Calculated properties

## alpha-GaN, Fe-Sc pair (Fe_{Ga}–Sc_{Ga}), charge 0, spin 5/2, about C1 symmetry, nucleus: Ga with 4 N at 1.94 to 1.95 Å, 3.16 Å from the atom with the most spin, mean of 2 alike
DD-PBE0 on HSE06 geometries results
remark: the isotropic part lacks core polarization
isotropic ⁶⁹Ga hyperfine coupling a: 7.07 MHz
axial ⁶⁹Ga hyperfine coupling b (A∥ = a + 2b): 0.99 MHz

## β-Ga2O3, C-Li pair (C_{O}–Li_{Ga}), charge +1, spin 1/2, on the Ga site with 6 O at a mean 2.00 Å and the O site with 4 Ga at a mean 2.01 Å, about Cs symmetry, nucleus: Ga with 3 O at 1.83 to 1.84 Å and 1 C at 2.01 Å, 2.01 Å from the atom with the most spin
PBEsol on HSE06 geometries results
remark: this charge is never the stable one; the isotropic part lacks core polarization
isotropic ⁶⁹Ga hyperfine coupling a: 500 MHz
axial ⁶⁹Ga hyperfine coupling b (A∥ = a + 2b): 18.2 MHz